First-principles data

Within r²SCAN, Ni₂Mg₃Sc₂ [Cmmm] is found to have a formation energy of -0.27 eV per atom. FeMnCaGe₂ [I-4m2] was studied in r²SCAN, where its formation energy equals -0.38 eV per atom. CuBaBr₄ [I-4m2] was studied in r2SCAN+rVV10, where its formation energy equals -1.37 eV per atom. Within r2SCAN+U, W₅Zn₄CuBa₁₀O₃₀ [P-1] is found to have a formation energy of -2.65 eV per atom. PdPt6B3 [P1] was studied in r²SCAN, where its formation energy equals -0.21 eV per atom. Within r2SCAN+rVV10, ThSrK₂S₄ [P2/m] is found to have a formation energy of -2.10 eV per atom. Within r²SCAN, Cu₃Pd₆Ni₂ [P-1] is found to have a formation energy of -0.03 eV per atom. LuRe2 [P63/mmc] was studied in r²SCAN, where its formation energy equals -0.34 eV per atom.